Calculations on intermetallic TiFe4Pd (space group No. 216) with EAM (force field) yield an isotropic shear modulus μ (Hill approximation) of 79.78 GPa, an E_VRH of 210.3 GPa, an elastic stiffness coefficient c11 of 283.7 GPa, an elastic stiffness coefficient c12 of 146.8 GPa, an elastic stiffness coefficient c44 of 88.38 GPa and a ν (Hill average) of 0.318.
With rVV10, we obtain for Sb4Se3 (space group R-3m) an isotropic shear modulus μ (Hill approximation) of 21.06 GPa, an E_VRH of 53.58 GPa, an elastic stiffness coefficient c11 of 81.21 GPa, an elastic stiffness coefficient c12 of 27.24 GPa, an elastic stiffness coefficient c13 of 27.50 GPa and an elastic stiffness coefficient c33 of 42.97 GPa.
With EAM (force field), we obtain for CoNiAgCu (space group Pmm2) an isotropic shear modulus μ (Hill approximation) of 33.80 GPa, an E_VRH of 93.17 GPa, a ν (Hill average) of 0.378, an aggregate compressional wave velocity V_P of 4.336 km s⁻¹, a polycrystalline shear wave velocity of 1.919 km s⁻¹ and a Debye characteristic temperature from elastic data of 273.7 K.
With GFN1-xTB (tight binding), we obtain for ordered Bi2Te0.5Se2.5 (space group No. 8) an isotropic shear modulus μ (Hill approximation) of 17.42 GPa, an E_VRH of 46.62 GPa, a maximum zone-centre phonon frequency ω_max of the modelled cell of 202.6 cm-1, a ΔH_mix relative to Bi2Te3 (R-3m) and Bi2Se3 (R-3m) of -2.656 meV/atom and a ν (Hill average) of 0.338.
Calculations on NaIrS2 (space group R-3m) with PET-MAD-S 1.6+D3(BJ) (machine-learned potential) yield an isotropic shear modulus μ (Hill approximation) of 42.36 GPa, an E_VRH of 106.9 GPa, an elastic stiffness coefficient c11 of 170.8 GPa, an elastic stiffness coefficient c12 of 53.12 GPa, an elastic stiffness coefficient c13 of 44.57 GPa and an elastic stiffness coefficient c33 of 86.10 GPa.
With DFT (r2SCAN), we obtain for KSc2FeO6 (space group R-3) an isotropic shear modulus μ (Hill approximation) of 56.43 GPa, an E_VRH of 144.2 GPa, an elastic stiffness coefficient c11 of 211.8 GPa, an elastic stiffness coefficient c12 of 80.82 GPa, an elastic stiffness coefficient c13 of 41.92 GPa and an elastic stiffness coefficient c33 of 223.4 GPa.
Calculations on intermetallic TaRhNi (space group No. 194) with PET-OMat-S (machine-learned potential) yield an isotropic shear modulus μ (Hill approximation) of 67.71 GPa, an E_VRH of 185.7 GPa, an elastic stiffness coefficient c11 of 356.8 GPa, an elastic stiffness coefficient c12 of 249.9 GPa, an elastic stiffness coefficient c13 of 130.4 GPa and an elastic stiffness coefficient c33 of 432.3 GPa.
With DFT-PBEsol, we obtain for NaLu2NbO6 (space group R3) an isotropic shear modulus μ (Hill approximation) of 56.19 GPa, an E_VRH of 143.9 GPa, an elastic stiffness coefficient c11 of 218.0 GPa, an elastic stiffness coefficient c12 of 103.6 GPa and an elastic stiffness coefficient c13 of 54.91 GPa.
With PET-MAD-S 1.6 (machine-learned potential), we obtain for Y4SbS3 (space group No. 139) an isotropic shear modulus μ (Hill approximation) of 43.93 GPa, an E_VRH of 111.8 GPa, an elastic stiffness coefficient c11 of 198.1 GPa, an elastic stiffness coefficient c12 of 18.63 GPa, an elastic stiffness coefficient c13 of 23.81 GPa and an elastic stiffness coefficient c33 of 210.5 GPa.
Calculations on In3BSb4 (space group No. 121) with DFT-PBEsol yield an isotropic shear modulus μ (Hill approximation) of 26.64 GPa, an E_VRH of 68.30 GPa, an elastic stiffness coefficient c11 of 76.97 GPa, an elastic stiffness coefficient c12 of 38.91 GPa, an elastic stiffness coefficient c13 of 40.48 GPa and an elastic stiffness coefficient c33 of 75.88 GPa.
With PET-OMat-S+D3(BJ) (machine-learned potential), we obtain for ordered Rb0.5Li2.5Bi (space group No. 156) an isotropic shear modulus μ (Hill approximation) of 9.39 GPa, an E_VRH of 24.09 GPa, an elastic stiffness coefficient c11 of 49.69 GPa, an elastic stiffness coefficient c12 of 11.46 GPa, an elastic stiffness coefficient c13 of 3.54 GPa and an elastic stiffness coefficient c33 of 34.45 GPa.
Calculations on ordered Sc0.5In0.5N (space group No. 156) with PET-OMat-S (machine-learned potential) yield an isotropic shear modulus μ (Hill approximation) of 50.11 GPa, an E_VRH of 133.0 GPa, an elastic stiffness coefficient c11 of 211.4 GPa, an elastic stiffness coefficient c12 of 105.2 GPa, an elastic stiffness coefficient c13 of 90.92 GPa and an elastic stiffness coefficient c33 of 166.7 GPa.
With DFT-PBEsol, we obtain for RuPdNi2Si8 (ruthenium palladium nickel silicide) (space group No. 123) an isotropic shear modulus μ (Hill approximation) of 44.14 GPa, an E_VRH of 121.6 GPa, an elastic stiffness coefficient c11 of 194.1 GPa, an elastic stiffness coefficient c12 of 144.8 GPa, an elastic stiffness coefficient c13 of 151.2 GPa and an elastic stiffness coefficient c33 of 208.6 GPa.
With PET-OMAD-S (machine-learned potential), we obtain for GaB3N4 (space group No. 215) an isotropic shear modulus μ (Hill approximation) of 228.0 GPa, an E_VRH of 548.3 GPa, a maximum zone-centre phonon frequency ω_max of the modelled cell of 1030 cm-1, a ΔH_mix relative to BN (F-43m) and GaN (F-43m) of 326.3 meV/atom, a ν (Hill average) of 0.202 and an empirically predicted hardness H_V of 34.43 GPa.
With SevenNet-l3i5 (machine-learned potential), we obtain for intermetallic IrNiCu4 (space group No. 123) an isotropic shear modulus μ (Hill approximation) of 53.57 GPa, an E_VRH of 146.1 GPa, an elastic stiffness coefficient c11 of 296.3 GPa, an elastic stiffness coefficient c12 of 115.1 GPa, an elastic stiffness coefficient c13 of 160.7 GPa and an elastic stiffness coefficient c33 of 179.5 GPa.
With PET-OMat-S (machine-learned potential), we obtain for ordered ScAl0.25Ga0.75 (space group No. 8) an isotropic shear modulus μ (Hill approximation) of 30.89 GPa, an E_VRH of 79.90 GPa, a maximum zone-centre phonon frequency ω_max of the modelled cell of 328.8 cm-1, a ν (Hill average) of 0.293, an aggregate compressional wave velocity V_P of 4.955 km s⁻¹ and a polycrystalline shear wave velocity of 2.679 km s⁻¹.
With PET-OMat-S (machine-learned potential), we obtain for Cd3Be3S2Se4 (space group P3m1) an isotropic shear modulus μ (Hill approximation) of 23.25 GPa, an E_VRH of 61.34 GPa, an elastic stiffness coefficient c11 of 76.94 GPa, an elastic stiffness coefficient c12 of 39.83 GPa, an elastic stiffness coefficient c13 of 37.53 GPa and an elastic stiffness coefficient c33 of 139.4 GPa.
With MACE-MPA-0 (machine-learned potential), we obtain for intermetallic BaMg2Pt (space group No. 160) an isotropic shear modulus μ (Hill approximation) of 16.34 GPa, an E_VRH of 42.75 GPa, an elastic stiffness coefficient c11 of 68.82 GPa, an elastic stiffness coefficient c12 of 38.51 GPa, an elastic stiffness coefficient c13 of 20.07 GPa and an elastic stiffness coefficient c33 of 50.26 GPa.
Calculations on Ca2HgO3 (calcium mercury oxide) (space group No. 166) with SevenNet-0 (machine-learned potential) yield an isotropic shear modulus μ (Hill approximation) of 14.17 GPa, an E_VRH of 40.08 GPa, an elastic stiffness coefficient c11 of 108.6 GPa, an elastic stiffness coefficient c12 of 48.61 GPa, an elastic stiffness coefficient c13 of 54.39 GPa and an elastic stiffness coefficient c33 of 197.7 GPa.
Calculations on intermetallic Cu2Au7 (space group No. 162) with PET-OMat-S (machine-learned potential) yield an isotropic shear modulus μ (Hill approximation) of 16.58 GPa, an E_VRH of 47.75 GPa, an elastic stiffness coefficient c11 of 152.7 GPa, an elastic stiffness coefficient c12 of 120.8 GPa, an elastic stiffness coefficient c13 of 120.7 GPa and an elastic stiffness coefficient c33 of 176.1 GPa.
With DFT-PBEsol, we obtain for ordered LaAlSe1.5S0.5 (space group No. 6) an isotropic shear modulus μ (Hill approximation) of 40.72 GPa, an E_VRH of 101.1 GPa, a maximum zone-centre phonon frequency ω_max of the modelled cell of 342.5 cm-1, a ν (Hill average) of 0.241, an aggregate compressional wave velocity V_P of 4.665 km s⁻¹ and a polycrystalline shear wave velocity of 2.726 km s⁻¹.
Calculations on intermetallic Zr4CdGa (space group No. 97) with MACE-MPA-0 (machine-learned potential) yield an isotropic shear modulus μ (Hill approximation) of 27.41 GPa, an E_VRH of 74.56 GPa, an elastic stiffness coefficient c11 of 120.5 GPa, an elastic stiffness coefficient c12 of 96.27 GPa, an elastic stiffness coefficient c13 of 66.56 GPa and an elastic stiffness coefficient c33 of 109.3 GPa.
With SevenNet-l3i5 (machine-learned potential), we obtain for Ta6Cr2FeCo3 (space group Immm) an isotropic shear modulus μ (Hill approximation) of 29.06 GPa, an E_VRH of 83.37 GPa, a ν (Hill average) of 0.434, an aggregate compressional wave velocity V_P of 4.298 km s⁻¹, a polycrystalline shear wave velocity of 1.464 km s⁻¹ and a Debye characteristic temperature from elastic data of 203.2 K.
Calculations on Ti4TaCo5 (space group P4/mmm) with SevenNet-0 (machine-learned potential) yield an isotropic shear modulus μ (Hill approximation) of 15.62 GPa, an E_VRH of 45.42 GPa, an elastic stiffness coefficient c11 of 171.4 GPa, an elastic stiffness coefficient c12 of 160.1 GPa, an elastic stiffness coefficient c13 of 160.6 GPa and an elastic stiffness coefficient c33 of 185.6 GPa.